{"formula": "CsRbCa2Bi2", "sg": "P4mm", "xc": "PET-MAD-S 1.6 (machine-learned potential)", "average volume per atom [Å³/atom]": 44.2}
{"formula": "Ga2Sc6O", "sg": "Fm-3m", "xc": "DFT-r2SCAN", "average volume per atom [Å³/atom]": 18.6}
{"formula": "Ca2Sr3BaO6", "sg": "C2/m", "xc": "rigid-ion Morse (force field)", "average volume per atom [Å³/atom]": 16.5}
{"formula": "Fe2SrO6", "sg": "P-31m", "xc": "DFT-r2SCAN", "remark": "not the ground state", "average volume per atom [Å³/atom]": 12.3}
{"formula": "AlPtSr", "sg": "P-62m", "xc": "vdW-DF-cx", "average volume per atom [Å³/atom]": 21.4}
{"formula": "Sb2Se2ICl", "sg": "C2/m", "xc": "rVV10", "average volume per atom [Å³/atom]": 31.3}
{"formula": "Al3CoNb3Ge2", "sg": "P-62m", "xc": "DFT-HSE06", "average volume per atom [Å³/atom]": 15.0}
{"formula": "CdMgSi2SbAs3", "sg": "P1", "xc": "PET-OMAD-S (machine-learned potential)", "average volume per atom [Å³/atom]": 25.0}